First-principles data

According to r2SCAN+rVV10, polar orthorhombic (Pca21) ZrO2 with Ce on 12.5% of the cation sites ((111) film at 0% biaxial strain, one quasi-random Zr28Ce4O64 cell) has an average dynamical charge of Ce, Born (transverse) of 5.56 e, an average dynamical charge of Zr, Born (transverse) of 5.44 e and an average dynamical charge of O, Born (transverse) of -2.73 e.

According to r2SCAN-D4//ωB97X-D3(BJ), MoO2Br2 + Al(C2H5)3 → MoO2(C2H5)Br + Al(C2H5)2Br (gas-phase ligand exchange) (remark: not checked against measurements) has a 298 K activation enthalpy for the singlet channel measured from the separated-reactant asymptote of -50.9 kJ/mol.

At the r2SCAN+rVV10 level, a fluorinated rutile SnO2(110) slab (initially 4.7 terminal F nm⁻² and 4.7 μ-F nm⁻²) with 0.8 O nm⁻² exchanged for 2 F each (1.29 nm² cell) (remark: a rebuilt layer, which a real surface needn't reach; sensitive to the slab's thickness) shows a Bader charge state (average net charge) of newly added F attached to 1 Sn of -0.66 e and a mean F-Sn bond length for added F bonded to 1 Sn of 1.873 Å.

At the unimolecular rate theory on ωB97M-V//PBE0-D3(BJ) level, gaseous HF (10 Pa in 100 Pa of N2) (remark: this method missed its lab check on main-group rates) shows a log10 of an upper bound on the total one-step unimolecular decomposition rate in s⁻¹ at 100 °C of -71.0, a log10 of an upper bound on the total one-step unimolecular decomposition rate in s⁻¹ at 200 °C of -54.6, a log10 of an upper bound on the total one-step unimolecular decomposition rate in s⁻¹ at 300 °C of -43.9 and a log10 of an upper bound on the total one-step unimolecular decomposition rate in s⁻¹ at 400 °C of -36.3.